DFT results

Calculations on a single Zn adatom at a close-packed step of Rh(100) with GGA-PBEsol (remark: the same calculation in r2SCAN+rVV10 missed its lab check on barriers) yield an upper-terrace surface diffusion activation energy, hop mechanism of 0.667 eV, an edge-diffusion activation barrier at the lower step edge (hop mechanism) of 0.497 eV, a step-edge crossing barrier for a downward hop, referenced to the adatom at the upper edge of 0.875 eV, a step-edge (Ehrlich–Schwoebel) barrier for interlayer hopping, descent saddle minus terrace saddle of 0.268 eV, an E_a for step descent by exchange (initial state at the upper step edge) of 1.476 eV and an ESB for descent by exchange (descent transition state relative to terrace transition state) of 0.869 eV.

Calculations on isolated Sn(ads) at step B (triangular microfacet) of Ag(111) with GGA-PBEsol (remark: the same calculation in r2SCAN+rVV10 missed its lab check on barriers; the adatom is metastable, as it's lower once it enters or rearranges the surface) yield an upper-terrace surface diffusion activation energy, hop mechanism of 0.045 eV, an edge-diffusion activation barrier at the lower step edge (hop mechanism) of 0.360 eV, a step-edge crossing barrier for a downward hop, referenced to the adatom at the upper edge of 0.572 eV, a step-edge (Ehrlich–Schwoebel) barrier for interlayer hopping, descent saddle minus terrace saddle of 0.520 eV, an E_a for step descent by exchange (initial state at the upper step edge) of 0.007 eV and an ESB for descent by exchange (descent transition state relative to terrace transition state) of -0.046 eV.

Calculations on a single Ta adatom at a B step (with a triangular microfacet) of Hf(0001) with RPBE (remark: the same calculation in r2SCAN+rVV10 missed its lab check on barriers; the adatom is metastable, as it's lower once it enters or rearranges the surface) yield an upper-terrace surface diffusion activation energy, hop mechanism of 0.048 eV, an edge-diffusion activation barrier at the lower step edge (hop mechanism) of 0.133 eV, an E_a for step descent by exchange (initial state at the upper step edge) of 0.083 eV and an ESB for descent by exchange (descent transition state relative to terrace transition state) of 0.051 eV.

Calculations on Al adatom at a close-packed Pt(100) step with GGA-PBEsol (remark: the same calculation in r2SCAN+rVV10 missed its lab check on barriers) yield an upper-terrace surface diffusion activation energy, hop mechanism of 1.274 eV, an edge-diffusion activation barrier at the lower step edge (hop mechanism) of 0.785 eV, a step-edge crossing barrier for a downward hop, referenced to the adatom at the upper edge of 1.308 eV, a step-edge (Ehrlich–Schwoebel) barrier for interlayer hopping, descent saddle minus terrace saddle of 0.195 eV, an E_a for step descent by exchange (initial state at the upper step edge) of 0.679 eV and an ESB for descent by exchange (descent transition state relative to terrace transition state) of -0.434 eV.

Calculations on a single Hf adatom at a B step (with a triangular microfacet) of Al(111) with GGA-PBEsol (remark: the same calculation in r2SCAN+rVV10 missed its lab check on barriers; the adatom is metastable, as it's lower once it enters or rearranges the surface) yield an upper-terrace surface diffusion activation energy, hop mechanism of 0.210 eV, an edge-diffusion activation barrier at the lower step edge (hop mechanism) of 0.164 eV, a step-edge crossing barrier for a downward hop, referenced to the adatom at the upper edge of 1.006 eV, a step-edge (Ehrlich–Schwoebel) barrier for interlayer hopping, descent saddle minus terrace saddle of 1.010 eV, an E_a for step descent by exchange (initial state at the upper step edge) of 0.025 eV and an ESB for descent by exchange (descent transition state relative to terrace transition state) of 0.029 eV.

Calculations on Nb adatom at a close-packed Ir(100) step with r²SCAN+rVV10 (remark: this method missed its lab check on barriers) yield an upper-terrace surface diffusion activation energy, hop mechanism of 1.262 eV, an edge-diffusion activation barrier at the lower step edge (hop mechanism) of 0.971 eV, a step-edge crossing barrier for a downward hop, referenced to the adatom at the upper edge of 1.992 eV, a step-edge (Ehrlich–Schwoebel) barrier for interlayer hopping, descent saddle minus terrace saddle of 1.003 eV, an E_a for step descent by exchange (initial state at the upper step edge) of 1.266 eV and an ESB for descent by exchange (descent transition state relative to terrace transition state) of 0.277 eV.

Calculations on an isolated Au adatom at the A-type step (square microfacet) of Ru(0001) with RPBE (remark: the same calculation in r2SCAN+rVV10 missed its lab check on barriers) yield an upper-terrace surface diffusion activation energy, hop mechanism of 0.096 eV, an edge-diffusion activation barrier at the lower step edge (hop mechanism) of 0.336 eV, a step-edge crossing barrier for a downward hop, referenced to the adatom at the upper edge of 0.176 eV and a step-edge (Ehrlich–Schwoebel) barrier for interlayer hopping, descent saddle minus terrace saddle of 0.008 eV.

With GGA-PBEsol, we obtain for an isolated In adatom at the A-type step (square microfacet) of Re(0001) (remark: the same calculation in r2SCAN+rVV10 missed its lab check on barriers) an upper-terrace surface diffusion activation energy, hop mechanism of 0.061 eV, an edge-diffusion activation barrier at the lower step edge (hop mechanism) of 0.337 eV, a step-edge crossing barrier for a downward hop, referenced to the adatom at the upper edge of 0.186 eV, a step-edge (Ehrlich–Schwoebel) barrier for interlayer hopping, descent saddle minus terrace saddle of 0.197 eV, an E_a for step descent by exchange (initial state at the upper step edge) of 0.804 eV and an ESB for descent by exchange (descent transition state relative to terrace transition state) of 0.815 eV.